Cd2SnCuS4 (Imm2); r²SCAN+rVV10; average DOS within approximately ±0.2 eV of the Fermi level 0.260 states/eV per atom
Au<sub>5</sub>Zn<sub>4</sub>Al (P4/mmm, no. 123); r²SCAN+SOC; average DOS within approximately ±0.2 eV of the Fermi level 0.224 states/eV per atom
Ag2Ta2Se5S (Cm), +2% uniaxial strain along [010], other dimensions held; DFT-PBEsol; average DOS within approximately ±0.2 eV of the Fermi level 0.058 states/eV per atom; strain energy per atom 2.928 meV/atom; σ (uniaxial, tension positive) 2.639 GPa
ZrVS<sub>2</sub>Se<sub>2</sub> (P-6m2, no. 187), cell parameters taken from MoVS<sub>2</sub>Se<sub>2</sub>; rVV10; average DOS within approximately ±0.2 eV of the Fermi level 0.638 states/eV per atom; spin polarisation near the Fermi level -28.56 %; maximum site-projected spin moment 0.756 μB
Fe<sub>5</sub>CoPd<sub>2</sub>Ni<sub>2</sub> (P4/mmm, no. 123), +2% biaxial strain parallel to (001), zero out-of-plane strain; HISS; average DOS within approximately ±0.2 eV of the Fermi level 0.283 states/eV per atom; spin polarisation near the Fermi level -32.16 %; maximum site-projected spin moment 3.534 μB
Bi3Sb2Te2 (C2/m); DFT-PBEsol; average DOS within approximately ±0.2 eV of the Fermi level 0.302 states/eV per atom
Sn<sub>4</sub>Se<sub>5</sub> (I4/m, no. 87), +1.5% [100]/[001] shear strain; DFT (r2SCAN); average DOS within approximately ±0.2 eV of the Fermi level 0.460 states/eV per atom; strain energy per atom 0.240 meV/atom; shear stress component 0.193 GPa
InGa2 (I4/mmm), +2% biaxial strain in the (001) plane; HSE12s; average DOS within approximately ±0.2 eV of the Fermi level 0.388 states/eV per atom; average Fermi velocity 14.35 10⁵ m/s
W<sub>2</sub>TiS<sub>2</sub>Se<sub>4</sub> (P3m1, no. 156), uniaxial [11-20] strain of -3.6%, laterally clamped; GFN1-xTB (tight binding) (remark: doubtful: it relaxed to a cell whose proportions differ from the given one's by over 8%); average DOS within approximately ±0.2 eV of the Fermi level 0.562 states/eV per atom; strain energy per atom 13.17 meV/atom; σ (uniaxial, tension positive) -6.596 GPa
Ir<sub>7</sub>Ni<sub>2</sub> (P-31m, no. 162); DFT (LDA); average DOS within approximately ±0.2 eV of the Fermi level 1.275 states/eV per atom
MnNi<sub>5</sub> (P-62m, no. 189), -0.75% (0001) biaxial strain; mBEEF; average DOS within approximately ±0.2 eV of the Fermi level 0.737 states/eV per atom; spin polarisation near the Fermi level -59.82 %; maximum site-projected spin moment 3.583 μB
Au<sub>2</sub>Al (C2/c, no. 15); TM; average DOS within approximately ±0.2 eV of the Fermi level 0.259 states/eV per atom
TaTiMn<sub>4</sub>B<sub>2</sub> (Amm2, no. 38); DFT (r2SCAN) (remark: doubtful); average DOS within approximately ±0.2 eV of the Fermi level 0.588 states/eV per atom; spin polarisation near the Fermi level 11.30 %; maximum site-projected spin moment 2.558 μB
ScCr<sub>5</sub> (C2/m, no. 12), cell parameters taken from ScMo<sub>5</sub>; DFT (LDA) (remark: doubtful); average DOS within approximately ±0.2 eV of the Fermi level 1.524 states/eV per atom; spin polarisation near the Fermi level -2.74 %; maximum site-projected spin moment 1.816 μB
Sc<sub>2</sub>PdSi<sub>2</sub> (C2/m, no. 12), +1.2% axial strain in the [001] direction; MS0 (remark: doubtful: the average over energy may be far from the value at the Fermi level itself, and can even change the other way); average DOS within approximately ±0.2 eV of the Fermi level 0.665 states/eV per atom
Ge5Si4C (Imm2); DFT-PBEsol; average DOS within approximately ±0.2 eV of the Fermi level 0.126 states/eV per atom
BaAg<sub>2</sub>ZnPb (Imm2, no. 44); DFT-PBEsol; average DOS within approximately ±0.2 eV of the Fermi level 0.396 states/eV per atom; polycrystalline shear modulus in the Voigt-Reuss-Hill approximation 16.26 GPa; Hill Young's modulus E<sub>H</sub> 44.22 GPa; Poisson's ratio (Hill) 0.360; isotropic aggregate V<sub>P</sub> 2.977 km/s; isotropic aggregate V<sub>S</sub> 1.393 km/s
Co<sub>4</sub>Pt<sub>5</sub>Cu (P4/mmm, no. 123), +2% (001) biaxial strain; DFT (r2SCAN); average DOS within approximately ±0.2 eV of the Fermi level 0.767 states/eV per atom; spin polarisation near the Fermi level -62.08 %; maximum site-projected spin moment 2.227 μB; orbital moment m<sub>orb</sub> of the most strongly magnetic element 0.106 μB; strain energy per atom 11.27 meV/atom; mean in-plane normal stress in the tension-positive convention 5.994 GPa
KBiSe<sub>2</sub> (P4/mbm, no. 127); AM05; average DOS within approximately ±0.2 eV of the Fermi level 0.535 states/eV per atom
Pb2Se3 (R-3c); DFT (LDA); average DOS within approximately ±0.2 eV of the Fermi level 0.901 states/eV per atom
ZrAu<sub>4</sub> (I4/m, no. 87), -1% (001) biaxial strain; r²SCAN+SOC; average DOS within approximately ±0.2 eV of the Fermi level 0.364 states/eV per atom; strain energy per atom 0.924 meV/atom; mean in-plane normal stress in the tension-positive convention -0.804 GPa
Zr<sub>2</sub>PtCo<sub>3</sub>Si<sub>4</sub> (P-4m2, no. 115); DFT-PBEsol; average DOS within approximately ±0.2 eV of the Fermi level 0.490 states/eV per atom; polycrystalline shear modulus in the Voigt-Reuss-Hill approximation 87.75 GPa; Hill Young's modulus E<sub>H</sub> 230.1 GPa; elastic constant C<sub>11</sub> 304.1 GPa; elastic constant C<sub>12</sub> 131.9 GPa; elastic constant C<sub>13</sub> 159.6 GPa
Ti<sub>4</sub>PdCu (I422, no. 97); DFT (r2SCAN); average DOS within approximately ±0.2 eV of the Fermi level 1.274 states/eV per atom; relative total energy (P4/mmm phase taken as zero) 125.7 meV/atom
Co<sub>3</sub>Pd<sub>5</sub> (P4/mmm, no. 123), +1.5% (001) biaxial strain; DFT-PBEsol; average DOS within approximately ±0.2 eV of the Fermi level 1.115 states/eV per atom; spin polarisation near the Fermi level -73.49 %; maximum site-projected spin moment 1.986 μB; magnetocrystalline anisotropy energy (positive for an easy axis) -0.086 meV/atom; MAE density (easy axis if positive) -1.040 MJ/m³; orbital moment m<sub>orb</sub> of the most strongly magnetic element 0.103 μB